PET-OMat-S (machine-learned potential) gives a neutral phosphorus-on-arsenic antisite defect (P_As) (site 4 of 5) in In₇GaP₃As₅ (space group P1) (32-atom supercell, referenced to the pure elements) a defect formation enthalpy ΔHf of 0.00 eV.

DFT (r2SCAN) gives a neutral nickel monovacancy (V_Ni) (site 1 of 2) in D022 WNi₃ (tungsten-rich, 36 atoms/cell) a defect formation enthalpy ΔHf of 1.67 eV.

AM05 predicts that a neutral tin-on-bismuth antisite defect (Sn_Bi) in Ba₂SnBiO₆ (space group Fm3̄m) (40-atom supercell, referenced to the pure elements) (remark: doubtful: it includes the strain energy of another functional's geometry) has a defect formation enthalpy ΔHf of -2.09 eV.

DFT (PBEsol) gives a neutral As vacancy (next to 2 Al and 2 In) in In3AlAs2Sb2 (space group Pmm2) (32-atom cell, from the pure elements) a defect formation enthalpy ΔHf of 2.85 eV.